First-principles data

ordered TiTa0.5Nb0.5Ge2As2 [I4mm] by r2SCAN => mass density 7.926 g/cc, mean distance to the closest neighbouring atom 2.639 Å, a-axis lattice constant 5.037 Å, c-axis length 15.85 Å, mean separation ⟨d⟩ between niobium and its 9 closest neighbors 2.745 Å, mean separation ⟨d⟩ between tantalum and its 9 closest neighbors 2.745 Å
NiCo2Fe6Si3 [Imm2] by r2SCAN => mass density 7.574 g/cc, mean distance to the closest neighbouring atom 2.403 Å, a-axis lattice constant 3.949 Å, b lattice parameter 11.85 Å, c-axis length 5.583 Å, mean separation ⟨d⟩ between cobalt and its 8 closest neighbors 2.407 Å
BiLiRbCs [P2_1/m] by r2SCAN => mass density 4.147 g/cc, mean distance to the closest neighbouring atom 3.305 Å, a-axis lattice constant 6.949 Å, b lattice parameter 6.687 Å, c-axis length 7.737 Å, β (conventional cell) 104.7 deg
Sb4BNAs4 [I-4] by r2SCAN => mass density 5.971 g/cc, mean distance to the closest neighbouring atom 2.148 Å, a-axis lattice constant 7.839 Å, c-axis length 7.346 Å, mean bond length between the B site and its 4 nearest neighbours 2.069 Å
ordered Mg0.5Cd0.5In2O4 [F-43m] by r2SCAN => mass density 6.422 g/cc, mean distance to the closest neighbouring atom 2.132 Å, a-axis lattice constant 9.081 Å, mean separation ⟨d⟩ between cadmium and its 4 closest neighbors 2.169 Å, mean separation ⟨d⟩ between magnesium and its 4 closest neighbors 2.071 Å
PdTiGe [F-43m], biaxially strained by -1.5% in the (110) plane by r2SCAN => mass density 7.387 g/cc, mean distance to the closest neighbouring atom 2.536 Å, shortest Pd nearest-neighbour distance 2.535 Å, d_max from Pd to its first coordination shell 2.564 Å, out-of-plane strain normal to (110) 1.292 %
GaTlNa2Se6 [Cm] by PBEsol => mass density 5.215 g/cc, mean distance to the closest neighbouring atom 2.656 Å, a-axis lattice constant 9.184 Å, b lattice parameter 7.367 Å, c-axis length 7.533 Å, β (conventional cell) 97.26 deg
Pd5ScP [P4/mmm] by r2SCAN => mass density 9.395 g/cc, mean distance to the closest neighbouring atom 2.534 Å, a-axis lattice constant 3.950 Å, c-axis length 6.887 Å, mean bond length between the P site and its 8 nearest neighbours 2.430 Å
LiHBrI [Pm] by r2SCAN => mass density 3.134 g/cc, mean distance to the closest neighbouring atom 2.097 Å, a-axis lattice constant 4.101 Å, b lattice parameter 4.031 Å, c-axis length 6.932 Å, β (conventional cell) 96.78 deg
ordered AgTa0.5Nb2.5O8 [P1] by r2SCAN => mass density 6.160 g/cc, mean distance to the closest neighbouring atom 1.915 Å, a-axis lattice constant 5.187 Å, b lattice parameter 7.663 Å, c-axis length 7.740 Å, mean bond length between the Ag site and its 6 nearest neighbours 2.447 Å
HgZr5 [P4/mmm] by r2SCAN => mass density 8.009 g/cc, mean distance to the closest neighbouring atom 3.154 Å, a-axis lattice constant 3.196 Å, c-axis length 13.33 Å, mean bond length between the Hg site and its 12 nearest neighbours 3.142 Å
CoIrSrSi2 [I-4m2] by r2SCAN => mass density 7.609 g/cc, mean distance to the closest neighbouring atom 2.509 Å, a-axis lattice constant 4.026 Å, c-axis length 10.63 Å, mean bond length between the Sr site and its 16 nearest neighbours 3.271 Å